Simulation summary

When a (111) film of Ir3Rh (about 9 Å thick, with Fe for the outermost Rh) is calculated with GGA-PBEsol (remark: doubtful), the density of states within about 0.2 eV of the Fermi energy is 1.195 states/eV per atom.
We ran GGA-PBEsol on Mg4Rh5Ge(110) (space group P4/mmm, #123) (8.6 Å thick) and found that its surface energy is 1.7 J m-2.